Computed values

CsRb2P (Fm-3m), on the lattice of CsRb2As; HSE; lowest optical phonon frequency at Γ (imaginary shown as negative) 46.76 cm⁻¹